Simulation summary

Task: estimate the DFT (r2SCAN) result for Mo3GaC2 (space group P63/mmc).
Answer: E_f -0.1 eV/atom

As measured, Ba1 C1 N2 (phase not stated) has a formation enthalpy of -63.6 kcal/mol (298 K).
Q: What does r²SCAN+rVV10 give for rhombohedral Ba1 C1 N2 (space group R-3c)?
A: The E_f is -0.9 eV/atom.

Task: estimate the DFT (r2SCAN) result for monoclinic Ge1 Sn2 (space group C2/m).
Answer: E_f 0.0 eV/atom

Q: What does DFT (r2SCAN) give for AlB (space group P-3m1)?
A: The E_f is 0.0 eV/atom.

Task: estimate the DFT (r2SCAN) result for trigonal Mn1 Ni2 Te2 (space group P-3m1).
Answer: E_f -0.1 eV/atom

Q: What does DFT (r2SCAN) give for tetragonal Ba2 Ru2 Sb4 Zn1 (space group P4mm)?
A: The E_f is -0.6 eV/atom.

Task: estimate the r²SCAN+U+rVV10 result for AgCoF5 (space group C2/c).
Answer: E_f -1.8 eV/atom

Task: estimate the DFT (r2SCAN) result for tetragonal Cr1 Mn2 Pd1 (space group I-4m2).
Answer: E_f -0.2 eV/atom

Q: What does r²SCAN+rVV10 give for monoclinic Bi1 O6 Sn1 Y1 (space group P2_1/c)?
A: The E_f is -2.2 eV/atom.

Q: What does DFT (r2SCAN) give for triclinic Ca1 Mo1 O5 Sr1 (space group P-1)?
A: The E_f is -2.8 eV/atom.

Q: What does DFT (r2SCAN) give for Y9C (space group P63/mmc)?
A: The E_f is -0.1 eV/atom.

Task: estimate the r²SCAN+rVV10 result for AgGaSnO2 (space group P-1).
Answer: E_f -1.3 eV/atom

Q: What does r²SCAN+U give for orthorhombic Nb1 Ni1 O5 Y1 (space group Imm2)?
A: The E_f is -2.6 eV/atom.

Q: What does hybrid DFT (HSE06) give for cubic Cs1 La1 Mo1 O6 Ra1 (space group F-43m)?
A: The E_f is -2.5 eV/atom.

Q: What does DFT (r2SCAN) give for rhombohedral Ge3 N6 W1 (space group R-3m)?
A: The E_f is 0.0 eV/atom.

Task: estimate the DFT (r2SCAN) result for tetragonal Cu1 Si2 (space group I-4m2).
Answer: E_f 0.0 eV/atom

Q: What does r²SCAN+rVV10 give for triclinic O3 S1 Te2 (space group P1)?
A: The E_f is -0.8 eV/atom.

Task: estimate the r²SCAN+rVV10 result for orthorhombic Bi1 Cd1 K1 Na2 O1 (space group Cmcm).
Answer: E_f -0.8 eV/atom

Task: estimate the r²SCAN+rVV10 result for orthorhombic Ag1 Cu2 Se2 (space group Pmma).
Answer: E_f -0.1 eV/atom

Task: estimate the hybrid DFT (HSE06) result for monoclinic Ca3 Mo1 O5 (space group C2/m).
Answer: E_f -2.6 eV/atom

Task: estimate the DFT (r2SCAN) result for Ti2VN4 (space group Fd-3m).
Answer: E_f -1.4 eV/atom

Task: estimate the DFT (r2SCAN) result for rhombohedral Cl1 F6 K1 (space group R-3).
Answer: E_f -1.3 eV/atom

Task: estimate the DFT (r2SCAN) result for monoclinic Nb1 O4 Pd1 (space group P2_1/c) (spin polarisation off).
Answer: E_f -1.8 eV/atom

Task: estimate the DFT (r2SCAN) result for monoclinic Al2 Cd4 Li5 S12 V1 (space group C2).
Answer: E_f -1.2 eV/atom

Task: estimate the DFT (r2SCAN) result for triclinic Fe1 Hf2 N5 Zr1 (space group P1).
Answer: E_f -1.4 eV/atom

Task: estimate the r²SCAN+rVV10 result for rhombohedral K1 Sc1 Te2 (space group R-3m).
Answer: E_f -1.5 eV/atom

Task: estimate the r²SCAN+rVV10 result for KMnSb (space group P4/nmm).
Answer: E_f -0.5 eV/atom

Q: What does DFT (r2SCAN) give for tetragonal Ag2 Ba1 S4 Si1 (space group I-42m)?
A: The E_f is -1.1 eV/atom.

Task: estimate the DFT (r2SCAN) result for Cs4CuSb3 (space group P21).
Answer: E_f -0.5 eV/atom

Q: What does DFT (r2SCAN) give for monoclinic C1 Fe2 Ge2 Sc2 (space group C2/m)?
A: The E_f is -0.5 eV/atom.

Task: estimate the DFT (r2SCAN) result for monoclinic As1 Na1 O5 Tc1 (space group C2/c).
Answer: E_f -1.6 eV/atom

Q: What does r²SCAN+rVV10 give for tetragonal La1 O6 Sn1 Ta1 (space group P4/mmm)?
A: The E_f is -2.9 eV/atom.